Simulation summary

## Sr2PdAl2 (C2/c)
r2SCAN results
Sr 4d contribution to N(EF) in states per eV per Sr atom: 0.43
Pd 4d contribution to N(EF) in states per eV per Pd atom: 0.18
Al 3p contribution to N(EF) in states per eV per Al atom: 0.55

## monoclinic Ba2Mg3Ge4 (#12)
r2SCAN results
Ba 5d contribution to N(EF) in states per eV per Ba atom: 0.54
Ge 4s contribution to N(EF) in states per eV per Ge atom: 0.050
Ge 4p contribution to N(EF) in states per eV per Ge atom: 0.24

## Sr3CaPd8 (R3m)
r2SCAN results
Sr 4d contribution to N(EF) in states per eV per Sr atom: 0.21
Ca 3d contribution to N(EF) in states per eV per Ca atom: 0.12
Pd 4d contribution to N(EF) in states per eV per Pd atom: 0.28

## hexagonal Gd3Rh2Cd3 (#189)
r2SCAN results
Gd 5d contribution to N(EF) in states per eV per Gd atom: 0.69
Gd 4f contribution to N(EF) in states per eV per Gd atom: 0.025
Rh 4d contribution to N(EF) in states per eV per Rh atom: 0.28
Cd 4d contribution to N(EF) in states per eV per Cd atom: 0.008

## monoclinic Sr12As5N2 (#12)
r2SCAN+rVV10 results
Sr 4d contribution to N(EF) in states per eV per Sr atom: 0.22
As 4s contribution to N(EF) in states per eV per As atom: 0.017
As 4p contribution to N(EF) in states per eV per As atom: 0.081
N 2p contribution to N(EF) in states per eV per N atom: 0.037

## monoclinic NiPd3Cu6 (#11)
r2SCAN results
Ni 3d contribution to N(EF) in states per eV per Ni atom: 0.79
Pd 4d contribution to N(EF) in states per eV per Pd atom: 0.17
Cu 3d contribution to N(EF) in states per eV per Cu atom: 0.12

## BaMg3Pt (Pm-3m)
r2SCAN results
Ba 5d contribution to N(EF) in states per eV per Ba atom: 1.24
Pt 5d contribution to N(EF) in states per eV per Pt atom: 0.10

## cubic Fe3Ni (#225)
r2SCAN results
Fe 3d contribution to N(EF) in states per eV per Fe atom: 0.51
Ni 3d contribution to N(EF) in states per eV per Ni atom: 0.78

## tetragonal Y5Mn2Bi (#140)
r2SCAN results
Y 4d contribution to N(EF) in states per eV per Y atom: 0.88
Mn 3d contribution to N(EF) in states per eV per Mn atom: 0.38
Bi 6s contribution to N(EF) in states per eV per Bi atom: 0.009
Bi 6p contribution to N(EF) in states per eV per Bi atom: 0.15

## orthorhombic Gd2Pt3InGa4 (#36)
r2SCAN results
Ga 4p contribution to N(EF) in states per eV per Ga atom: 0.37

## ZrVB3 (Cmcm)
r2SCAN results
Zr 4d contribution to N(EF) in states per eV per Zr atom: 0.20
V 3d contribution to N(EF) in states per eV per V atom: 0.64
B 2p contribution to N(EF) in states per eV per B atom: 0.046

## Ti2MoB2 (P4/mbm)
r2SCAN results
Ti 3d contribution to N(EF) in states per eV per Ti atom: 0.55
Mo 4d contribution to N(EF) in states per eV per Mo atom: 0.79
B 2p contribution to N(EF) in states per eV per B atom: 0.15

## Ga12Al6Ge (R-3)
r2SCAN results
Ga 4s contribution to N(EF) in states per eV per Ga atom: 0.10
Ga 4p contribution to N(EF) in states per eV per Ga atom: 0.28
Al 3p contribution to N(EF) in states per eV per Al atom: 0.20
Ge 4s contribution to N(EF) in states per eV per Ge atom: 0.088
Ge 4p contribution to N(EF) in states per eV per Ge atom: 0.31

## cubic Hf3Sn (#221)
r2SCAN results
Hf 5d contribution to N(EF) in states per eV per Hf atom: 0.64
Sn 5s contribution to N(EF) in states per eV per Sn atom: 0.017
Sn 5p contribution to N(EF) in states per eV per Sn atom: 0.29

## monoclinic Cs2PaPuS4 (#10)
r2SCAN+rVV10 results
Pa 6d contribution to N(EF) in states per eV per Pa atom: 0.34
Pa 5f contribution to N(EF) in states per eV per Pa atom: 1.18
Pu 6d contribution to N(EF) in states per eV per Pu atom: 0.34
Pu 5f contribution to N(EF) in states per eV per Pu atom: 1.84
S 3p contribution to N(EF) in states per eV per S atom: 0.032

## tetragonal TiCo4Ge6 (#121)
r2SCAN results
Ti 3d contribution to N(EF) in states per eV per Ti atom: 1.23
Co 3d contribution to N(EF) in states per eV per Co atom: 0.67
Ge 4s contribution to N(EF) in states per eV per Ge atom: 0.028
Ge 4p contribution to N(EF) in states per eV per Ge atom: 0.18